- germanium-doped cubic SrTiO₃ (space group Pm-3m), 3.7% Ti-site substitution, 6.2×10²⁰ cm⁻³, periodic array of neutral dopants, at the undoped r2SCAN lattice, no spin-orbit coupling: r2SCAN (remark: not checked against measurements) relative conduction band velocity at EF assuming one electron per dopant (doped over undoped, with the dopant-array band-folding correction) 1, spectral weight of the unfolded conduction band at the level corresponding to one electron per dopant 82 %, proportion of conduction-band wavefunction weight on Ge sites at EF assuming one electron per dopant 0.0 %, pre-doping CB weight on the replaced atom at EF for 1 e⁻ per dopant 3.6 %
- MgZnO₂ (Pmc21) with 6.25% of the Mg sites occupied by Ge (1.3×10²¹ cm⁻³), ordered alloy, periodic array of neutral dopants, at the undoped r2SCAN lattice, no spin-orbit coupling: LAK on r²SCAN geometries (remark: not checked against measurements) relative conduction band velocity at EF assuming one electron per dopant (doped over undoped, with the dopant-array band-folding correction) 0.88, spectral weight of the unfolded conduction band at the level corresponding to one electron per dopant 80 %, proportion of conduction-band wavefunction weight on Ge sites at EF assuming one electron per dopant 4.3 %, pre-doping CB weight on the replaced atom at EF for 1 e⁻ per dopant 0.6 %